At the PBEsol ΔSCF on r2SCAN+rVV10 geometries level, a surface Ga atom (bonded to 4 O, and to N of the adsorbate; 2.0 Å below the adsorbate-free surface's top heavy atom) beside intact adsorbed Zr(NMe2)4 on clean surface of InGaZnO4 in the amorphous phase (θ = 0.86 nm⁻²) (remark: its lab check passed, but had no case like this; one small patch, and a learned potential made the glass; partly dissociated, with a bond stretched by over 18%) shows a core-level Ga 2p3/2 binding-energy shift (relative to the substrate's own line) of 0.02 eV.

At the r2SCAN ΔSCF on r2SCAN+rVV10 geometries level, a surface Ga atom (bonded to O and 3 N; 1.8 Å below the surface's top heavy atom; one of 12 alike) of GaN(0001) with OH (θ = 3/4) and H2O (θ = 1/4) coadsorbed on separate top-layer Ga atoms (remark: its lab check passed, but had no case like this; the slab has an unscreened polarization field; the surface is metastable, as it has a lower form; the slab's own field lowers the top's lines by roughly 0.2 eV against the substrate's) shows a core-level Ga 2p3/2 binding-energy shift (relative to the substrate's own line) of -0.06 eV and an initial-state part of the Ga 2p3/2 shift (relative to the substrate's own line) of -0.37 eV.